HgCd$_2$ZnSb$_4$ [I2$_1$2$_1$2$_1$] was studied in Boltzmann equation in r²SCAN, where its share of the lattice thermal conductivity that is tunnelling between modes at 300 K by the Boltzmann equation in r2SCAN equals 5.71 %, its ratio of the best direction's lattice thermal conductivity to the worst's at 300 K by the Boltzmann equation in r2SCAN equals 1.29, its lattice thermal conductivity in its worst direction at 300 K by the Boltzmann equation in r2SCAN equals 1.15 W/(m K), its mean width of the phonons, as a share of their frequency, at 300 K by the Boltzmann equation in r2SCAN equals 1.73 % and its mean lattice thermal conductivity at 300 K by the Boltzmann equation in r2SCAN equals 1.32 W/(m K).

vanadium pentoxide [C2] was studied in HSE06, where its theoretical band gap equals 2.41 eV. Measurements on V2O5 (Pmmn) find a band gap of 2.34 eV.

Within r²SCAN, Nb$_3$MoN$_4$ [P$\bar{6}$m2] is found to have a phonon-limited resistivity at 300 K along the best direction in r2SCAN of 22.54 μΩ cm, a ratio of the highest to the lowest resistivity by direction in r2SCAN of 1.11, a phonon-limited resistivity at 77 K by Ziman's formula in r2SCAN of 1.15 μΩ cm, a rise of the phonon-limited resistivity with temperature at 300 K in r2SCAN of 0.480 % per K, a Drude lifetime of the electrons at 300 K in r2SCAN of 13.8 fs and a plasma energy in r2SCAN of 3.83 eV.

Within Boltzmann equation in PET-OMat, on a structure that the potential relaxed and DFT didn't, GdYCO$_2$N$_2$ [P3m1] (temperature: 300) is found to have a mean lattice thermal conductivity at 300 K by the Boltzmann equation in a learned potential of 5.52 W/(m K), a lattice thermal conductivity in its best direction at 300 K by the Boltzmann equation in a learned potential of 6.30 W/(m K), a lattice thermal conductivity in its worst direction at 300 K by the Boltzmann equation in a learned potential of 3.96 W/(m K), a ratio of the best direction's lattice thermal conductivity to the worst's at 300 K by the Boltzmann equation in a learned potential of 1.59, a mean lattice thermal conductivity with one isotope of each element at 300 K by the Boltzmann equation in a learned potential of 5.55 W/(m K) and a mean width of the phonons, as a share of their frequency, at 300 K by the Boltzmann equation in a learned potential of 2.55 %.

Ca$_2$Ni$_3$O$_8$ [C2/m] was studied in HSE06, where its highest vibration at Γ, without the longitudinal shift, in HSE06 equals 702 cm⁻¹, its scattering efficiency of the strongest Raman line above 50 cm⁻¹ in HSE06 equals 799.8 10⁻⁹ per cm and steradian, its scattering efficiency of all the Raman lines above 50 cm⁻¹, longitudinal ones aside, in HSE06 equals 2630.0 10⁻⁹ per cm and steradian, its share of the strongest Raman line in the spectrum's area, in HSE06 equals 30 % and its frequency of the strongest Raman line in HSE06 equals 702 cm⁻¹.

Within r²SCAN, PtIrTeSe$_3$ [Pm] is found to have a volume of 22.8 Å³ per atom.

NaCa$_2$ [P$\bar{3}$m1] (start: r²SCAN) was studied in G₀W₀@r²SCAN, where its lifetime of electrons at 2 eV by G0W0 equals 3.1 fs, its inelastic mean free path of electrons at 2 eV by G0W0 equals 0.8 nm, its lifetime of holes at 2 eV by G0W0 equals 1.5 fs, its inelastic mean free path of holes at 2 eV by G0W0 equals 1.1 nm and its inelastic mean free path of electrons at 5 eV by G0W0 equals 0.2 nm.

HfTa$_4$Ru [P4mm] was studied in r²SCAN, where its formation energy equals -0.22 eV per atom.

Sc$_2$CS [P6$_3$/mmc] was studied in HSE06, where its formation energy equals -1.49 eV per atom.

Ca4SbBr5 [Cmmm] was studied in r²SCAN+rVV10, where its shear modulus equals 14 GPa and its Young's modulus equals 37 GPa.

Within HSE06, Cs2SrSiS4 [I-42m] is found to have a theoretical band gap of 3.94 eV.

Within r²SCAN, from the Fermi surface, dimolybdenum nitride [P6$_3$/mmc] is found to have a mean plasma frequency of 5.09 eV.